## half-Heusler PtScSb, (1 1 0) surface plane, top layer PtScSb, then PtScSb
r2SCAN meta-GGA results
surface energy γ: 1.4 J/m^2

## orthorhombic ZnBaOS (Cmcm), (0 0 1) surface plane, top layer half a plane of BaZnS, then O, from the bulk band edges
r2SCAN meta-GGA results
E_vac − E_CBM: 1.5 eV

## cubic DyBa2SbO6 (Fm-3m), N_O center
r2SCAN with HSE06 band edges results
remark: 4f levels left out
transition level ε(+/0) measured from the VBM: 1.32 eV
transition level ε(+/0) measured down from the CBM: 4.31 eV
transition level ε(0/−) measured from the VBM: 2.23 eV
transition level ε(0/−) measured down from the CBM: 3.40 eV

## SrP7 (P21/c), (10-1) surface, ending in Sr over P
r2SCAN meta-GGA results
surface energy γ: 0.7 J/m^2

## monoclinic NbInSr2O6 (P2_1/c), v_O center, site 4e at 0.26 0.73 0.46, in the growth that favours it most
r2SCAN with HSE06 band edges results
formation energy with the Fermi level at midgap: 0.72 eV

## double perovskite WMgCa2O6, W_Mg center
HSE06 hybrid DFT results
transition level ε(+/0) measured from the VBM: 4.48 eV
transition level ε(+/0) measured down from the CBM: 0.37 eV
transition level ε(0/−) measured from the VBM: 4.62 eV
transition level ε(0/−) measured down from the CBM: 0.23 eV

## orthorhombic ZnCaO2 (Pna2_1), N_O center, site 4a at 0.1 0.14 0.45
r2SCAN with HSE06 band edges results
transition level ε(+/0) measured from the VBM: 1.01 eV
transition level ε(+/0) measured down from the CBM: 2.83 eV
transition level ε(0/−) measured from the VBM: 2.20 eV
transition level ε(0/−) measured down from the CBM: 1.64 eV

## beta-PbO, Pb_i center
r2SCAN+rVV10 with HSE06 band edges results
remark: further charges may be stable
transition level ε(4+/3+) measured from the VBM: 0.48 eV
transition level ε(4+/3+) measured down from the CBM: 2.48 eV
transition level ε(3+/2+) measured from the VBM: 0.61 eV
transition level ε(3+/2+) measured down from the CBM: 2.35 eV
transition level ε(2+/+) measured from the VBM: 2.05 eV
transition level ε(2+/+) measured down from the CBM: 0.91 eV

## fergusonite YNbO4 (C2/c), interstitial O
r2SCAN with HSE06 band edges results
E_ZPL (electron capture, initial charge -1): 2.71 eV
lattice relaxation energy for electron capture by the -1 charge state: 1.67 eV
emission peak energy for radiative electron capture in charge state -1: 1.04 eV
emission FWHM at room temperature for electron capture in charge state -1: 0.82 eV

## MgGeAs2 (I-42d), Sb on Ge's site
r2SCAN with HSE06 band edges results
zero-phonon transition energy for hole capture by the q = 0 defect: 1.23 eV
dFC (hole capture, initial charge state 0): 0.31 eV
mean phonon energy Eph for capture of a hole by the 0 charge state: 19 meV
S (Huang–Rhys, lower bound) for h⁺ capture at q = 0: 16.4
classical NMP hole-capture barrier (initial charge state 0): 0.68 eV
free-to-bound emission peak (radiative hole capture, initial q = 0): 0.92 eV

## Ga2GeS (I-42d), (101) surface, ending in half a plane of Ga over Ge, Ga and Ge, from the bulk band edges
HSE06 hybrid DFT results
E_vac − E_CBM: 3.5 eV

## β-CuI (P-3m1), (0001) surface plane, top layer I, then Cu
r2SCAN+rVV10 results
vertical relaxation of surface iodine (negative towards the centre of the slab): 0.01 Å

## ScF3 (Pm-3m), Al on Sc's site, in the growth that favours it most
r2SCAN with HSE06 band edges results
formation energy in the +1 charge state with the Fermi level at the valence band maximum: -1.83 eV
formation energy in the 0 charge state with the Fermi level at the valence band maximum: 0.32 eV

## monoclinic Ga2O3, v_Ga-Be_Ga pair
HSE06 hybrid DFT results
remark: Be_Ga–v_Ga(-4) may not be converged; Be_Ga–v_Ga can rearrange into a lower defect
magnetic moment (q = -4): 0 Bohr magnetons

## orthorhombic V2O5 (Pnma), Va_V center, site 4c at 0.37 0.25 0.02
HSE06 hybrid DFT results
remark: further charges may be stable
transition level ε(−/2−) measured from the VBM: 2.72 eV
transition level ε(−/2−) measured down from the CBM: 0.84 eV

## orthorhombic Ba2BN2F (Pnma), Si_B center, in the growth that favours it most
r2SCAN with HSE06 band edges results
formation energy with the Fermi level at midgap: 2.58 eV

## Sc(Ni0.25Pd0.75)2Sn (Fm-3m), statistically disordered mixed crystal
r2SCAN meta-GGA results
mean Sc–Ni NN distance: 2.77 Å
mean Sc–Pd NN distance: 2.81 Å
mean Ni–Sn NN distance: 2.74 Å
mean Pd–Sn NN distance: 2.82 Å

## (Sc0.896Lu0.104)2O3 (Ia-3), statistically disordered mixed crystal
HSE06 hybrid DFT results
computed electronic band gap: 5.7 eV

## BaLaAgSe2S (Cmcm), N on Se's site
r2SCAN+rVV10 with HSE06 band edges results
remark: further charges may be stable
E_ZPL (electron capture, initial charge 0): 1.61 eV
lattice relaxation energy for electron capture by the 0 charge state: 0.44 eV
⟨ħω⟩ (e⁻ capture, initial q = 0): 27 meV
lower bound to the Huang-Rhys S factor for electron capture at a centre in charge state 0: 16.0
classical electron capture barrier for charge state 0: 0.79 eV
emission peak energy for radiative electron capture in charge state 0: 1.17 eV

## Ti2GaC MAX phase (P63/mmc), dilute Si solute
r2SCAN meta-GGA results
remark: it replaces Ga
solution enthalpy at the solid solubility limit: 0.23 eV
ΔV: -3.1 Å³ per solute atom

## Ba4In2Te2Se5 (P4/mbm), F on Se's site, site 2a at 0 0 0, in the growth that favours it most
r2SCAN+rVV10 with HSE06 band edges results
formation energy in the +1 charge state with the Fermi level at the valence band maximum: -0.61 eV
formation energy in the -1 charge state with the Fermi level at the valence band maximum: 3.72 eV

## rock-salt NaBr (Fm-3m), (110) surface, ending in half a plane of NaBr over NaBr
r2SCAN+rVV10 results
vertical relaxation of surface sodium (negative towards the centre of the slab): -0.20 Å
vertical relaxation of surface bromine (negative towards the centre of the slab): 0.01 Å

## Fe0.5Co0.5Sn2 (I4/mcm), statistically disordered mixed crystal
r2SCAN meta-GGA results
volume: 19 Å³/atom

## tetragonal AgSrTeF (P4/nmm), (1 0 1) surface plane, top layer Sr, then AgF, from the bulk band edges
HSE06 hybrid DFT results
E_vac − E_VBM: 3.7 eV

## orthorhombic AgPS (Pnma), Cl_S center
r2SCAN with HSE06 band edges results
transition level ε(+/−) measured from the VBM: 0.43 eV
transition level ε(+/−) measured down from the CBM: 0.46 eV

## hexagonal Sn3Y5 (P6_3/mcm), dilute-limit S incorporation
r2SCAN meta-GGA results
remark: it replaces Sn
solution enthalpy at the solid solubility limit: 1.40 eV
ΔV: -12.8 Å³ per solute atom

## monoclinic TaLaBa2O6 (C2/m), v_O center, site 8j at 0.04 0.27 0.31, in the growth that favours it most
r2SCAN with HSE06 band edges results
remark: further charges may be stable
formation energy in the +2 charge state with the Fermi level at the valence band maximum: -6.70 eV
formation energy in the +1 charge state with the Fermi level at the valence band maximum: -3.01 eV
formation energy in the 0 charge state with the Fermi level at the valence band maximum: 1.42 eV

## rhombohedral Ga7Te10 (R32), (01-12) surface plane, top layer 2 Ga, then Te, from the bulk band edges
r2SCAN+rVV10 results
E_vac − E_VBM: 4.9 eV

## Cd2GeSiAs4 (I-4), Ge vacancy, in the growth that favours it most
r2SCAN+rVV10 with HSE06 band edges results
remark: further charges may be stable
formation energy with the Fermi level at midgap: 1.88 eV

## monoclinic As2Se3 (C2/m), small hole polaron
r2SCAN+rVV10 results
remark: no self-trapped carrier was found
energy gain of the trapped state over the delocalized state: 0.00 eV

## orthorhombic SrLiSb (Pnma), (1 0 1) surface plane, top layer Li, then Sb
r2SCAN+rVV10 results
vertical relaxation of surface lithium (negative towards the centre of the slab): -0.09 Å

## Sr2GeSe2S2 (Ama2), (010) surface, ending in half a plane of Sr over S, from the bulk band edges
HSE06 hybrid DFT results
E_vac − E_VBM: 4.9 eV